At the r2SCAN level, La2Ni3IrSb4 in P-4m2 shows a plasma frequency of 3.40 eV, a rms Fermi velocity of 4.40 ×10⁵ m/s, a resistivity times mean free path of 20.7 ×10⁻¹⁶ Ω m², a lowest plasma frequency of 2.83 eV, a highest plasma frequency of 3.65 eV and a resistivity times mean free path along best axis of 17.2 ×10⁻¹⁶ Ω m². According to r2SCAN, Ta2Pd3Pt2 in C2/m has a plasma frequency of 3.49 eV, a rms Fermi velocity of 3.99 ×10⁵ m/s, a resistivity times mean free path of 17.9 ×10⁻¹⁶ Ω m², a lowest plasma frequency of 2.63 eV, a highest plasma frequency of 4.09 eV and a resistivity times mean free path along best axis of 12.2 ×10⁻¹⁶ Ω m². According to r2SCAN, Pd5Cu2Al in Pbam has a plasma frequency of 4.40 eV, a rms Fermi velocity of 6.50 ×10⁵ m/s, a resistivity times mean free path of 17.5 ×10⁻¹⁶ Ω m², a lowest plasma frequency of 4.07 eV, a highest plasma frequency of 4.98 eV and a resistivity times mean free path along best axis of 13.5 ×10⁻¹⁶ Ω m². At the r2SCAN level, Hf2Ni2Ga in P4/mbm shows a plasma frequency of 3.90 eV, a rms Fermi velocity of 4.15 ×10⁵ m/s, a resistivity times mean free path of 14.6 ×10⁻¹⁶ Ω m², a lowest plasma frequency of 2.50 eV, a highest plasma frequency of 5.74 eV and a resistivity times mean free path along best axis of 7.32 ×10⁻¹⁶ Ω m². At the r2SCAN level, Ti5Si3O in P63/mcm shows a plasma frequency of 2.63 eV, a rms Fermi velocity of 2.65 ×10⁵ m/s, a resistivity times mean free path of 21.5 ×10⁻¹⁶ Ω m², a lowest plasma frequency of 2.16 eV, a highest plasma frequency of 3.36 eV and a resistivity times mean free path along best axis of 13.0 ×10⁻¹⁶ Ω m². According to r2SCAN, La3AcRu in C2/m has a plasma frequency of 2.25 eV, a rms Fermi velocity of 2.49 ×10⁵ m/s, a resistivity times mean free path of 27.1 ×10⁻¹⁶ Ω m², a lowest plasma frequency of 2.13 eV, a highest plasma frequency of 2.33 eV and a resistivity times mean free path along best axis of 26.3 ×10⁻¹⁶ Ω m². At the r2SCAN level, Sr3Ga2SbO9 in P-3m1 shows a plasma frequency of 1.44 eV, a rms Fermi velocity of 2.14 ×10⁵ m/s, a resistivity times mean free path of 52.2 ×10⁻¹⁶ Ω m², a lowest plasma frequency of 0.35 eV, a highest plasma frequency of 1.74 eV and a resistivity times mean free path along best axis of 35.6 ×10⁻¹⁶ Ω m². At the r2SCAN level, Sc3MnRh4 in P4/mmm shows a plasma frequency of 4.24 eV, a rms Fermi velocity of 6.89 ×10⁵ m/s, a resistivity times mean free path of 20.1 ×10⁻¹⁶ Ω m², a lowest plasma frequency of 4.19 eV, a highest plasma frequency of 4.26 eV and a resistivity times mean free path along best axis of 19.6 ×10⁻¹⁶ Ω m². According to r2SCAN, Ni3Zn in Cmmm has a plasma frequency of 5.82 eV, a rms Fermi velocity of 4.34 ×10⁵ m/s, a resistivity times mean free path of 7.05 ×10⁻¹⁶ Ω m², a lowest plasma frequency of 5.12 eV, a highest plasma frequency of 6.36 eV and a resistivity times mean free path along best axis of 5.37 ×10⁻¹⁶ Ω m². At the r²SCAN+rVV10 level, BaSr2LaSe4 in P2/m shows a plasma frequency of 2.97 eV, a rms Fermi velocity of 6.03 ×10⁵ m/s, a resistivity times mean free path of 33.8 ×10⁻¹⁶ Ω m², a lowest plasma frequency of 2.80 eV, a highest plasma frequency of 3.09 eV and a resistivity times mean free path along best axis of 31.7 ×10⁻¹⁶ Ω m². At the r2SCAN level, BiRhSbO6 in P-31c shows a plasma frequency of 1.37 eV, a rms Fermi velocity of 1.35 ×10⁵ m/s, a resistivity times mean free path of 38.1 ×10⁻¹⁶ Ω m², a lowest plasma frequency of 1.13 eV, a highest plasma frequency of 1.47 eV and a resistivity times mean free path along best axis of 34.0 ×10⁻¹⁶ Ω m². According to r2SCAN, Nb3S4 in C2/m has a plasma frequency of 0.96 eV, a rms Fermi velocity of 2.25 ×10⁵ m/s, a resistivity times mean free path of 137 ×10⁻¹⁶ Ω m², a lowest plasma frequency of 0.43 eV, a highest plasma frequency of 1.30 eV and a resistivity times mean free path along best axis of 78.3 ×10⁻¹⁶ Ω m². At the r2SCAN level, ZrTaGa in P4/nmm shows a plasma frequency of 4.54 eV, a rms Fermi velocity of 4.37 ×10⁵ m/s, a resistivity times mean free path of 11.2 ×10⁻¹⁶ Ω m², a lowest plasma frequency of 3.14 eV, a highest plasma frequency of 5.10 eV and a resistivity times mean free path along best axis of 9.08 ×10⁻¹⁶ Ω m². At the r²SCAN+rVV10 level, Ba4RhAuCl2 in P2/m shows a plasma frequency of 2.55 eV, a rms Fermi velocity of 3.70 ×10⁵ m/s, a resistivity times mean free path of 29.4 ×10⁻¹⁶ Ω m², a lowest plasma frequency of 1.07 eV, a highest plasma frequency of 3.05 eV and a resistivity times mean free path along best axis of 21.0 ×10⁻¹⁶ Ω m². At the r2SCAN level, MgPtAl3 in Pnma shows a plasma frequency of 4.27 eV, a rms Fermi velocity of 7.04 ×10⁵ m/s, a resistivity times mean free path of 20.6 ×10⁻¹⁶ Ω m², a lowest plasma frequency of 3.26 eV, a highest plasma frequency of 5.58 eV and a resistivity times mean free path along best axis of 12.6 ×10⁻¹⁶ Ω m². At the r2SCAN level, BaLa8Ir5 in C2/m shows a plasma frequency of 1.85 eV, a rms Fermi velocity of 2.46 ×10⁵ m/s, a resistivity times mean free path of 38.1 ×10⁻¹⁶ Ω m², a lowest plasma frequency of 1.61 eV, a highest plasma frequency of 2.07 eV and a resistivity times mean free path along best axis of 31.6 ×10⁻¹⁶ Ω m².